Task: estimate the Boltzmann equation in PET-MAD, on a structure that the potential relaxed and DFT didn't, with Ta's mass set to 92.9 result for InRu2Ta [Fm-3m] (temperature: 300, mass of: Ta, mass: 92.9) (remark: without scattering by electrons).
Answer: MLIP-based phonon thermal conductivity in the b direction at 300 K from Boltzmann transport theory with one element's mass artificially altered 23.38 W/m·K and lattice thermal conductivity along the c axis at 300 K (BTE, machine-learning potential) with the atomic mass of one element changed 23.38 W/m·K